DFT results

We ran CCSD(T)//ωB97X-D3(BJ) on the gas-phase dissociative ionization e⁻ + SiMeEt → SiMe⁺ + C2H5 + 2 e⁻ (remark: not checked against measurements) and found that its thermodynamic energy threshold E_thr at 0 K is 10.00 eV.

We ran transition-state theory on rev-vdW-DF2//r²SCAN+rVV10 on (1-ethyl-1,4-cyclohexadiene)(ethylbenzene)ruthenium adsorbed on native copper oxide modeled as Cu₂O(100) with 5.6 bridging OH nm⁻² (1.43 nm² cell) (remark: not checked against measurements; crowded by its periodic images) and found that its activation energy of non-dissociative desorption at 250 °C (Arrhenius) is 0.81 eV, its log10 of the first-order rate constant for molecular desorption in s⁻¹ at 150 °C is 9.0, its log10 of the first-order rate constant for molecular desorption in s⁻¹ at 250 °C is 10.9, its log10 of the first-order rate constant for molecular desorption in s⁻¹ at 350 °C is 12.1 and its log10 of the first-order rate constant for molecular desorption in s⁻¹ at 450 °C is 13.0.

When an O atom (bonded to 1 In and 2 Ga; 3.50 Å from the defect) at an O vacancy holding one H (charge +1; as H on metal; the missing O was bonded to 2 In and 1 Ga; nearest metals In at 2.1 Å, In at 2.2 Å, Ga at 2.9 Å, Zn at 3.8 Å and Zn at 4.1 Å) in amorphous InGaZnO4 of low density (5.53 g/cm³) is calculated with LAK on r²SCAN geometries (remark: such values missed their lab check; a learned potential made the glass), the ¹⁷O C_Q is 3.93 MHz.

We ran harmonic transition-state theory on rev-vdW-DF2 on the splitting of surface-bound BHOCH(CH₂N(CH₃)₂)(CH₃) into surface-bound BOCH(CH₂N(CH₃)₂)(CH₃) and one hydrogen adatom on the (111) face of nickel (remark: this method missed its lab check on barriers) and found that its decadic logarithm of the forward rate coefficient in s⁻¹ at 200 °C is 12.7, its decadic logarithm of the forward rate coefficient in s⁻¹ at 300 °C is 12.9, its decadic logarithm of the forward rate coefficient in s⁻¹ at 400 °C is 13.1 and its log10(k_rev/s⁻¹) at 300 °C, per site at unit coverages is 9.3.

When the aqueous cleavage of the Si-N bond of Si(NHSiH3)2(OH)-NHSiH3 (a cluster model of silicon nitride) by HF2⁻ (3 further explicit waters, etchant at 1 mol/L, associative path) is calculated with ωB97M-V/C-PCM//B3LYP-D4 (remark: this method missed its lab check; ωB97M-V's Si-N barriers are far below those from measured etch rates), the effective activation Gibbs energy at 25 °C (maximum rise above the lowest preceding minimum, reactants included) is 60.6 kJ mol⁻¹ and the log10 k (Eyring, per bond, k in s⁻¹, 25 °C, 1 M etchant) is 2.2.

We ran transition-state theory on rev-vdW-DF2//r²SCAN+rVV10 on the reaction O-H* + MoCp2H2 → O-MoH2(C5H5)* + CpH (MoCp2H2 = bis(cyclopentadienyl)dihydridomolybdenum) at a full inhibitor layer of acetylacetone (enol) (bound by Hacac + OH* → C5H7O2* + H2O; 3.6 per nm²), less one molecule per cell, on amorphous Al₂O₃ with 7.2 OH per 100 Å² of surface (1.11 nm² cell, gas at 10 Pa) (remark: not checked against measurements; an unconfirmed saddle; one patch of a glass that a learned potential made; the separated products may be too high; the slab has a lower form; with estimated vibrations) and found that its log₁₀ of the net reaction rate per surface site (s⁻¹) at 150 °C, side reactions ignored is -26.2, its log₁₀ of the net reaction rate per surface site (s⁻¹) at 250 °C, side reactions ignored is -21.3 and its log₁₀ of the net reaction rate per surface site (s⁻¹) at 350 °C, side reactions ignored is -17.9.

When PdP3 (Im-3) is calculated with optB88-vdW//rev-vdW-DF2 (remark: not checked against measurements; counts from a falsely ferromagnetic state of an element), the ΔH_f(298 K) from Pd(s) and P(s, black), harmonic approximation is -0.249 eV atom⁻¹.

When an ordered monolayer of the phosphonic acid C2H7O3P (R-PO(OH)2 → RPO3H* + ½ H2, R = ethyl) on bare Cu(100) (3.94 molecules per nm², 1 per cell) is calculated with BEEF-vdW on rev-vdW-DF2 geometries (remark: not checked against measurements), the average reaction energy per adsorbate (uncoated surface and gas as reference, negative = favourable) is -1.32 eV and the work function of the unfunctionalized surface is 4.73 eV.